Pt_5/c-TaN(100) (clean surface, distorted cubic substrate), minimum-energy configuration found, non-reacted with the surface by PBEsol (remark: the same calculation in r2SCAN+rVV10 missed its lab check; rests on an intact structure that is metastable against reacting with the surface; a soft, vacancy-free slab, unlike the real crystal) -> dissociation energy for loss of one atom as an isolated adatom 1.09 eV, energy to split into supported clusters of 3 and 2 atoms 1.25 eV
gaseous MoMeCl⁺, quartet, cation of: chloro(methyl)molybdenum by ωB97X-D3(BJ) -> energy of zero-point vibrations 0.958 eV, minimum harmonic frequency ω$_{min}$ 110 cm-1, highest normal-mode frequency (harmonic) 3145 cm-1
α-cristobalite SiO2(101) with 4.9 single silanols per nm², surface O atom (bonded to Si, and to Zr of the adsorbate; 0.3 Å below the adsorbate-free surface's top heavy atom) beside the adsorbed product of the step O-Zr(C5H5)(NMe2)2* + NH3 → O-Zr(C5H5)(NH2)(NMe2)* + HNMe2 (earlier: ZrCp(NMe2)3 binds at O-H and loses NMe2 as HNMe2), coverage 0.61 per nm² by HSE06 ΔSCF on r2SCAN+rVV10 geometries (remark: its lab check passed, but had no case like this; the product may have lower forms) -> E$_{B}$(O 1s) (adsorbate-free surface E$_{vac}$ = 0, calibrated to one experimental line) 536.40 eV, O 1s BE shift from the substrate signal -1.55 eV
monoclinic Ga$_{2}$O$_{3}$, In replacing Ga, net charge 0, at the Ga lattice position having 6 O atoms 1.94 to 2.07 Å away by r²SCAN (remark: such values missed their lab check) -> mean initial-state O 1s binding energy shift of 3 atoms at 2.1 Å from the defect centre, relative to the pristine crystal -0.10 eV, mean initial-state O 1s binding energy shift of 3 atoms at 2.2 Å from the defect centre, relative to the pristine crystal -0.04 eV, O 1s initial-state CLS (binding-energy scale, perfect-crystal reference) of one atom at a distance of 3.3 Å from the defect centre 0.15 eV, O 1s initial-state CLS (binding-energy scale, perfect-crystal reference) of one atom at a distance of 3.5 Å from the defect centre 0.08 eV, O 1s initial-state CLS (binding-energy scale, perfect-crystal reference) of one atom at a distance of 3.6 Å from the defect centre 0.05 eV